First-principles data

Compound	Symmetry	Case	Functional	Result
Br2 Cs1 Cu1 I1	I4/mmm, tetragonal	-	DFT (PBEsol)	mean atomic volume 31 Å^3/atom
Mg1 Pb1 Sn2 Te4	P2/m, monoclinic	-	WC	G_H 26.25 GPa; VRH Young's modulus 66.68 GPa; Poisson's ratio (Voigt–Reuss–Hill average) 0.270; polycrystalline longitudinal elastic wave velocity v_l 3.565 km s⁻¹; transverse wave speed c_T in a polycrystalline solid 2.001 km s⁻¹; Debye temperature (elastic) 211.0 K
ordered GaAs0.75Sb0.25	P-4m2, tetragonal	-	GFN1-xTB (tight binding)	B_0 57 GPa
Br1 C2 Cs1 N2 Pd1	I4/mmm, tetragonal	at p = 4 GPa	HSE06 hybrid DFT	volumetric strain -17.56 %
Mo1 Se2 Te2 Zr1	P2/m, monoclinic	-	rVV10	formation energy per atom -0.6 eV/atom
WCo2Al	Fm-3m	-	HSE06 hybrid DFT	net magnetization 0.7 Bohr magnetons per atom
Co3 Cu1 Mo3	R3m, rhombohedral	-	EAM (force field)	G_H 32.02 GPa; VRH Young's modulus 88.71 GPa; elastic constant C11 189.9 GPa; elastic constant C12 94.67 GPa; elastic constant C13 86.26 GPa; elastic constant C33 250.9 GPa
ZnTiO3	Pnma	-	evGW@r2SCAN	median ħω of optical transitions 8.265 eV
U3ReO12	Im-3m	+2.25% biaxial strain in the (110) plane	r2SCAN meta-GGA	mean atomic volume 17 Å^3/atom
Br2 Cl4 Se1 Tl2	I4/mmm, tetragonal	-1.5% isotropic strain within the (001) plane	HSE06 hybrid DFT	mean atomic volume 29 Å^3/atom
C6 Si3 Ti2 V1	P3m1, trigonal	+2% strain along [11-20], no Poisson relaxation	MACE-MPA-0 (machine-learned potential)	strain energy per atom 4.193 meV atom⁻¹; uniaxial stress (tension positive) 5.683 GPa
KAsS3	Immm	-	M06-SX	calculated direct band gap 2.785 eV
Ga2 In1 Rh8 Ti2 Zn3	I4/mmm, tetragonal	-	r2SCAN meta-GGA	reflectance at 589 nm 54.12 %; index of refraction at 589 nm 4.322; k (589 nm) 3.059; index of refraction at 193 nm 1.354; k (193 nm) 1.861
Pt2 Ti1 Y1	P4/mmm, tetragonal	-	SCAN+rVV10	formation energy per atom -1.2 eV/atom
Co5 Ru3	Pmm2, orthorhombic	-	DFT (PBEsol)	mass per unit volume 10.91 g/cm³; nearest-neighbor distance averaged over all atoms 2.468 Å; cell parameter a 2.563 Å; lattice constant b 8.087 Å; lattice parameter c 4.389 Å; mean distance between the ruthenium site and the 12 closest atoms 2.534 Å
LaCoNb2O7Br	P4/mmm	+1.5% biaxial strain in the (001) plane	DFT (PBEsol)	net magnetization 0.3 Bohr magnetons per atom
Co4 Ni1 Pt1	Pmm2, orthorhombic	-	r2SCAN meta-GGA	net magnetization 1.4 Bohr magnetons per atom
Al3B3Sb4As2	P3m1	-1.6% biaxial strain in the (0001) plane	r2SCAN meta-GGA	electronic density of states near the Fermi level (within about 0.4 eV) 0.122 states/eV per atom; strain energy per atom 5.767 meV atom⁻¹; average of the two in-plane principal stresses (tension taken as positive) -2.627 GPa
ordered Cd0.6Zn0.4S0.2Te0.8	R3m, rhombohedral	-	HSE06 hybrid DFT	calculated electronic band gap 1.0 eV
SnGe2Si2	Imm2	+4.5% uniaxial strain along [100]	DFT (PBEsol)	electronic density of states near the Fermi level (within about 0.2 eV) 0.067 states/eV per atom; strain energy per atom 15.09 meV atom⁻¹; uniaxial stress (tension positive) 4.408 GPa
titanite-type CaGe2O5	C2/c, monoclinic	+5.4% shear deformation between [100] and [010]	rigid-ion Morse (force field)	strain energy per atom 6.173 meV atom⁻¹; shear stress 3.050 GPa
Cd1 H3 I3 S1	P1, triclinic	-	B1WC	calculated direct band gap 3.078 eV
Fe1 Ni12 Pt3	P4/mmm, tetragonal	at p = 2 GPa	r2SCAN meta-GGA	mean atomic volume 12 Å^3/atom
Cu2ZnSiO2Se2	Fmm2	at 8 GPa	optPBE-vdW	mean atomic volume 15 Å^3/atom